When the band of the C-C stretch of CH bonded to two C and Hf (the lower in wavenumber of 2 such; 2 modes per cell) at the reacting site before the step O-Hf(C5H5)2Cl* + H2O → O-Hf(C5H5)2(OH)* + HCl (earlier: HfCp2Cl2 binds at O-H and loses Cl as HCl) on hydroxylated α-cristobalite SiO2(101) (single silanols, 4.9 OH/nm²) (supercell cross-section 1.6 nm²) is calculated with DFT (PBEsol) (remark: such values missed their lab check in r2SCAN+rVV10), the ω_harm (intensity-weighted mean) is 1139 cm-1.